Simulation summary

Compound & System & Method & Remark & +2/0 CTL referenced to the VBM of amorphous In3GaZn2O8 [eV] \\
\hline
near-interface oxygen vacancy in a-Al2O3/a-In3GaZn2O8 & distance to interface 1 = 6.8 Å, in a-In3GaZn2O8, nearest neighbors 1 × Ga, 1 × In, 2 × Zn & TASK & one site in one model; the glass itself may hold the carrier; includes a wider rearrangement of the stack; not converged with the cell's size; an unsure charge correction; a lower structure may be missing; the same calculation in HSE06 missed its lab check & 1.41 \\